* RbMnPO4 [#4]: r2SCAN+U shear modulus 16.5 GPa, Young's modulus 43.3 GPa, Poisson ratio 0.31, density 3.49 g/cm³, hydrostatic bulk modulus 36.9 GPa, universal anisotropy index 0.61
* Y3Zn3Si2 [#63]: DFT-r2SCAN shear modulus 53.1 GPa, Young's modulus 131 GPa, Poisson ratio 0.23, density 5.17 g/cm³, hydrostatic bulk modulus 80.0 GPa, universal anisotropy index 0.14